Calculated properties

[MACE-MPA-0 (machine-learned potential)] tetragonal PtCr2WP (P4/mmm, #123): volume = 15.5 Å³/atom
[PET-MAD-S 1.6 (machine-learned potential)] triclinic WV2SiGe5 (P1, #1), -1.2% strain applied along the [010] axis: volume = 14.1 Å³/atom